compound & space group & case & theory & remark & result \\
\hline
NiAuSn$_{4}$ & P2$_{1}$/c, No. 14 & - & SevenNet-l3i5 (machine-learned potential) & - & volume 23.1 Å³/atom \\
Hf2Mo2C3 & C2/m & - & DFT (PBEsol) & - & bulk modulus 228 GPa \\
BeZn$_{2}$Hg$_{2}$Te$_{5}$ & Pm, No. 6 & - & r2SCAN-L & - & hole mass (harmonic mean over directions) 0.163 m_e; median energy of the optical transitions 3.767 eV \\
MoSeTe & Imm2, No. 44 & S substitutional on Se (SSe) (site 2 of 2), 1 in every 8 substituted & r2SCAN+rVV10 & - & substitution energy -0.44 eV \\
RbScHgBr6 & P312 & neutral H interstitial, 27-atom cell, from the pure elements & HSE06 hybrid DFT & doubtful: it includes the strain energy of another functional's geometry & formation energy 1.81 eV \\
α-GaN & - & Be substitutional on Ga (BeGa), 1 in every 18 substituted & DFT (PBEsol) & - & substitution energy 1.04 eV \\
VSn$_{3}$S$_{4}$Se$_{4}$ & P2/m, No. 10 & Sb substitutional on S (Sb$_{\mathrm{S}}$) (next to 3 Sn), 1 in every 8 substituted & r2SCAN+D3(BJ) & - & lattice constant a 6.377 Å; lattice constant b 3.780 Å; lattice constant c 12.11 Å; mean distance from the doped site to its 3 nearest neighbours 2.806 Å; change in volume per atom 3.213 % \\
RaCa2Sb2 & P-3m1 & (11-20) surface, 10.3 Å film & HSE06 hybrid DFT & - & electron affinity 2.42 eV \\
LuNi$_{4}$Cd & F-43m, No. 216 & neutral Lu vacancy (VLu), 24-atom cell, chemical potentials of the pure elements & HSE06 hybrid DFT & doubtful: it includes the strain energy of another functional's geometry & formation energy 4.23 eV \\
Ta$_{5}$Rh$_{4}$Pd (110) surface & P4/mmm, No. 123 & d$_{slab}$ = 8.0 Å & PET-OMat-S (machine-learned potential) & - & surface energy 2.39 J/m2 \\
La2PtAl3 & R-3m & neutral Pt vacancy, 24-atom cell, from the pure elements & r2SCAN meta-GGA & - & formation energy 3.04 eV \\
Fe2CoGe & F-43m & Pd substituting for Co, 1 in 8 & DFT (PBEsol) & - & density of states within about 0.4 eV of the Fermi level 0.636 states/eV per atom; spin polarisation near the Fermi level -10.41 %; net spin moment of the cell 40.99 μB; largest spin moment on one atom 2.671 μB \\
CsAgAu$_{2}$Se$_{2}$ & C2/m, No. 12 & neutral Au vacancy (VAu), 36-atom cell, chemical potentials of the pure elements & DFT-LDA & doubtful: it includes the strain energy of another functional's geometry & formation energy 1.00 eV \\
Zr$_{2}$TiN$_{2}$ (010) surface & C2/m, No. 12 & d$_{slab}$ = 6.9 Å & DFT (PBEsol) & - & work function 3.40 eV \\
Ca2Cu2Si & C2/c & - & r2SCAN+D3(BJ) & - & volume 19.0 Å³/atom \\
SrSiAs$_{2}$ & - & slab model of the (110) surface, ~10 Å thick, indexed on the ordered crystal's axes & WC & - & computed band gap 1.19 eV \\
MgPb$_{3}$S$_{2}$Se$_{2}$ (10-10) surface & R-3m, No. 166 & d$_{slab}$ = 3.6 Å & AM05 & - & ionization potential 4.25 eV \\
Ti$_{3}$WCu$_{2}$ & P4/mmm, No. 123 & - & r2SCAN+SOC & doubtful: it includes the strain energy of another functional's geometry & formation energy -0.03 eV/atom \\
RuNi (11-20) surface & P3m1, No. 156 & d$_{slab}$ = 3.9 Å & r2SCAN meta-GGA & - & magnetic moment 0.77 μB/atom \\
YbNiGa (001) surface & Pnma, No. 62 & d$_{slab}$ = 3.7 Å & PET-OMat-S (machine-learned potential) & - & surface energy 1.22 J/m2 \\
CoRhAs$_{2}$P$_{2}$ & Pc, No. 7 & - & HSE06 hybrid DFT & - & volume 14.9 Å³/atom \\
Pt$_{3}$Te$_{2}$ (0001) surface & R32, No. 155 & d$_{slab}$ = 10.6 Å & SCAN+rVV10 & doubtful: it includes the strain energy of another functional's geometry & surface energy 1.22 J/m2 \\
LiLa$_{2}$FeO$_{6}$ & R-3, No. 148 & Ir substitutional on Fe (IrFe), 1 in every 4 substituted & HSE06 hybrid DFT & not the ground state & substitution energy 1.55 eV \\
AlBr$_{4}$ & P-1, No. 2 & neutral Li interstitial (Li$_{\mathrm{i}}$), simulation box of 30 atoms & PBE0-1/3 & - & computed gap between filled and empty levels 3.391 eV; net spin moment of the cell 1 μB; largest spin moment on one atom 0.378 μB \\
LaMnRuP$_{2}$ (100) surface & I-4m2, No. 119 & d$_{slab}$ = 6.0 Å & r2SCAN meta-GGA & doubtful: it includes the strain energy of another functional's geometry & surface energy 1.45 J/m2 \\
NbRhCo$_{2}$ & P4/mmm, No. 123 & - & r2SCAN meta-GGA & - & density of states within about 0.4 eV of the Fermi level 0.779 states/eV per atom \\
Sc$_{4}$PSe$_{2}$S & P2/m, No. 10 & - & optB88-vdW & - & density of states within about 0.4 eV of the Fermi level 0.478 states/eV per atom \\
KAu3Sn3 & Pmmn & (100) surface, 4.7 Å film & r2SCAN meta-GGA & - & electron affinity 3.44 eV \\
AgInSnTe4 & I-4 & Pb substituting for Sn, 1 in 5 & HSE06 hybrid DFT & doubtful: it includes the strain energy of another functional's geometry & substitution energy 0.54 eV \\
VCrGe$_{2}$O$_{8}$ & Imm2, No. 44 & - & HSE06 hybrid DFT & doubtful & computed band gap 1.66 eV \\
Hf$_{3}$RhCu$_{2}$ & - & slab model of the (110) surface, ~9 Å thick ({110} of the parent cubic lattice), outermost Cu replaced by Ni & HSE03 & - & computed band gap 0.00 eV \\
Cs$_{2}$Sb$_{2}$Al$_{2}$O$_{7}$ (10-10) surface & P-3m1, No. 164 & d$_{slab}$ = 9.9 Å & PET-OMat-S (machine-learned potential) & - & surface energy 0.92 J/m2 \\